compound, space group, system, method, remark, result
Cu2CdGeSe4, Pmn21, antimony substituting for germanium, r2SCAN with HSE06 band edges, -, zero-phonon line energy E_ZPL for capture of a hole by the defect with charge 0 0.64 eV; E_rel (h⁺ capture at q = 0) 0.14 eV; mean phonon energy of the q → q + 1 hole-capture transition with q = 0 18 meV; lower bound on the Huang–Rhys factor S for hole capture in charge state 0 7.9; classical hole capture barrier (q = 0) 0.43 eV; emission maximum assuming radiative hole capture by a center of charge 0 0.50 eV
AgGeSiP3, Cm, "Si vacancy, in the growth that favours it most", r2SCAN with HSE06 band edges, -, formation energy E_f of the defect with charge 0 for a Fermi level at the top of the valence band 0.64 eV; formation energy E_f of the defect with charge -1 for a Fermi level at the top of the valence band 0.68 eV; formation energy E_f of the defect with charge -2 for a Fermi level at the top of the valence band 0.86 eV; formation energy E_f of the defect with charge -3 for a Fermi level at the top of the valence band 1.70 eV
Fe5Si(01-12) surface, P-3m1, Fe5Si termination above Fe5Si, DFT (r2SCAN), -, change in distance of the outermost Si atoms from the slab midplane on relaxation -0.04 Å
LuTaO4, I41/a, "(101) surface, ending in O over Lu, from the bulk band edges", DFT (r2SCAN), -, electron affinity χ 1.1 eV
TaW(001) surface, Cm, W termination above Ta and W, DFT (r2SCAN), -, E_vac − E_F 4.0 eV
CoAsS(010) surface, Pmn21, S termination above Co, DFT (r2SCAN), -, E_vac − E_F 5.6 eV
Cu2CdGeTe3.6Se0.4, I-42m, random mixed crystal, hybrid DFT (HSE06), -, calculated E_g 0.7 eV
IrSn4, P3121, dilute Cu solute, DFT (r2SCAN), it replaces Sn, dissolution energy at saturation 0.33 eV; volume change -6.9 Å³ per solute atom